First-principles data

intermetallic YAg₂Zn (space group Cmcm, No. 63)
functional: DFT (r2SCAN)
plasma frequency: 4.97 eV
rms Fermi velocity: 5.58 ×10⁵ m/s
resistivity times mean free path: 12.1 ×10⁻¹⁶ Ω m²
lowest plasma frequency: 4.72 eV
highest plasma frequency: 5.23 eV
resistivity times mean free path along best axis: 10.6 ×10⁻¹⁶ Ω m²

intermetallic La₂RuAl (space group P6₃cm, No. 185)
functional: DFT (r2SCAN)
plasma frequency: 1.86 eV
rms Fermi velocity: 1.73 ×10⁵ m/s
resistivity times mean free path: 26.2 ×10⁻¹⁶ Ω m²
lowest plasma frequency: 1.67 eV
highest plasma frequency: 1.95 eV
resistivity times mean free path along best axis: 24.2 ×10⁻¹⁶ Ω m²

lanthanum iridium silicide (LaIrSi₃) (space group I4mm, No. 107)
functional: DFT (r2SCAN)
plasma frequency: 4.02 eV
rms Fermi velocity: 6.03 ×10⁵ m/s
resistivity times mean free path: 19.2 ×10⁻¹⁶ Ω m²
lowest plasma frequency: 4.00 eV
highest plasma frequency: 4.08 eV
resistivity times mean free path along best axis: 17.8 ×10⁻¹⁶ Ω m²

intermetallic NbCoIrZn (space group F4̄3m, No. 216)
functional: DFT (r2SCAN)
plasma frequency: 2.69 eV
rms Fermi velocity: 3.50 ×10⁵ m/s
resistivity times mean free path: 25.0 ×10⁻¹⁶ Ω m²

intermetallic Ba₂Sr₃Au₄ (space group P2₁/c, No. 14)
functional: DFT (r2SCAN)
plasma frequency: 2.04 eV
rms Fermi velocity: 2.97 ×10⁵ m/s
resistivity times mean free path: 37.4 ×10⁻¹⁶ Ω m²
lowest plasma frequency: 1.87 eV
highest plasma frequency: 2.16 eV
resistivity times mean free path along best axis: 34.0 ×10⁻¹⁶ Ω m²

bismuth nickel telluride (BiNi₂Te₃) (space group C2/m, No. 12)
functional: r2SCAN+rVV10
plasma frequency: 3.39 eV
rms Fermi velocity: 5.33 ×10⁵ m/s
resistivity times mean free path: 25.4 ×10⁻¹⁶ Ω m²
lowest plasma frequency: 2.43 eV
highest plasma frequency: 4.07 eV
resistivity times mean free path along best axis: 18.3 ×10⁻¹⁶ Ω m²

HfZrCo₂Ir₂Zn₂ (space group P4̄m2, No. 115)
functional: DFT (r2SCAN)
plasma frequency: 3.00 eV
rms Fermi velocity: 3.80 ×10⁵ m/s
resistivity times mean free path: 21.9 ×10⁻¹⁶ Ω m²
lowest plasma frequency: 1.95 eV
highest plasma frequency: 3.41 eV
resistivity times mean free path along best axis: 17.6 ×10⁻¹⁶ Ω m²

titanium ruthenium boride (Ti₂Ru₅B₄) (space group Pbam, No. 55)
functional: DFT (r2SCAN)
plasma frequency: 2.47 eV
rms Fermi velocity: 2.93 ×10⁵ m/s
resistivity times mean free path: 25.0 ×10⁻¹⁶ Ω m²
lowest plasma frequency: 1.75 eV
highest plasma frequency: 3.43 eV
resistivity times mean free path along best axis: 14.0 ×10⁻¹⁶ Ω m²

intermetallic MgCu₂In₂ (space group Pmmn, No. 59)
functional: DFT (r2SCAN)
plasma frequency: 7.00 eV
rms Fermi velocity: 11.9 ×10⁵ m/s
resistivity times mean free path: 12.3 ×10⁻¹⁶ Ω m²
lowest plasma frequency: 5.60 eV
highest plasma frequency: 7.90 eV
resistivity times mean free path along best axis: 9.74 ×10⁻¹⁶ Ω m²

intermetallic Zr₂RhAl₃ (space group R3̄m, No. 166)
functional: DFT (r2SCAN)
plasma frequency: 3.59 eV
rms Fermi velocity: 3.49 ×10⁵ m/s
resistivity times mean free path: 14.6 ×10⁻¹⁶ Ω m²
lowest plasma frequency: 3.19 eV
highest plasma frequency: 4.28 eV
resistivity times mean free path along best axis: 10.7 ×10⁻¹⁶ Ω m²

iridium tin silicide (Ir₂SnSi₂) (space group I4/mmm, No. 139)
functional: DFT (r2SCAN)
plasma frequency: 5.81 eV
rms Fermi velocity: 7.81 ×10⁵ m/s
resistivity times mean free path: 12.0 ×10⁻¹⁶ Ω m²
lowest plasma frequency: 3.91 eV
highest plasma frequency: 6.55 eV
resistivity times mean free path along best axis: 9.56 ×10⁻¹⁶ Ω m²

Ti2CuSi2 (space group C2/m)
functional: DFT (r2SCAN)
plasma frequency: 2.99 eV
rms Fermi velocity: 3.10 ×10⁵ m/s
resistivity times mean free path: 17.9 ×10⁻¹⁶ Ω m²
lowest plasma frequency: 2.71 eV
highest plasma frequency: 3.33 eV
resistivity times mean free path along best axis: 15.1 ×10⁻¹⁶ Ω m²

intermetallic In₁₂Sn₂Bi₇ (space group P6̄, No. 174)
functional: r2SCAN+rVV10
plasma frequency: 4.37 eV
rms Fermi velocity: 6.86 ×10⁵ m/s
resistivity times mean free path: 19.8 ×10⁻¹⁶ Ω m²
lowest plasma frequency: 3.51 eV
highest plasma frequency: 5.73 eV
resistivity times mean free path along best axis: 11.9 ×10⁻¹⁶ Ω m²

Mg5In2Sn (space group Immm)
functional: DFT (r2SCAN)
plasma frequency: 7.26 eV
rms Fermi velocity: 11.2 ×10⁵ m/s
resistivity times mean free path: 10.9 ×10⁻¹⁶ Ω m²
lowest plasma frequency: 7.11 eV
highest plasma frequency: 7.50 eV
resistivity times mean free path along best axis: 10.5 ×10⁻¹⁶ Ω m²

intermetallic La₃ScSn₂ (space group Immm, No. 71)
functional: DFT (r2SCAN)
plasma frequency: 2.03 eV
rms Fermi velocity: 2.65 ×10⁵ m/s
resistivity times mean free path: 34.5 ×10⁻¹⁶ Ω m²
lowest plasma frequency: 1.66 eV
highest plasma frequency: 2.49 eV
resistivity times mean free path along best axis: 25.1 ×10⁻¹⁶ Ω m²

intermetallic SrAu₅Sn₂ (space group Immm, No. 71)
functional: DFT (r2SCAN)
plasma frequency: 4.96 eV
rms Fermi velocity: 7.98 ×10⁵ m/s
resistivity times mean free path: 16.5 ×10⁻¹⁶ Ω m²
lowest plasma frequency: 4.92 eV
highest plasma frequency: 5.03 eV
resistivity times mean free path along best axis: 15.6 ×10⁻¹⁶ Ω m²